DFT results

Crystal  Space group  Case  Method  Remark  Result
Sn6GeO8  P63mc  -  r²SCANh  -  calculated largest eigenvalue gap in the neighborhood of the Fermi level 2.679 eV; calculated electronic gap between occupied and empty levels 2.679 eV
LaPtI  P-3m1  sheet, 1 layer  mBEEF  -  ionization potential 5.60 eV
BaAu  Pnma  (1 0 0) surface plane, 16.5 Å thick layer  optB88-vdW  doubtful: it includes the strain energy of another functional's geometry  surface energy per unit area 0.67 J/m2
W2Mo5  I4/mmm  neutral vacancy on the molybdenum sublattice (next to 4 Mo and 4 W), 35 atoms per supercell  DFT (r2SCAN)  -  density of electronic states g(E) within roughly 0.4 eV on either side of the Fermi level 0.551 states/eV per atom